Simulation summary

- amorphous InGaZnO4, Ga atom (bonded to 4 O at 1.84 to 1.90 Å) (the lower in coupling of 2 such), defect-free, quenched sample 3: r²SCAN (remark: such values missed their lab check; a learned potential made the glass; the sign means little, as η is near 1) ⁷¹Ga quadrupolar coupling constant C_Q 6.3 MHz, electric-field-gradient (EFG) asymmetry η 0.94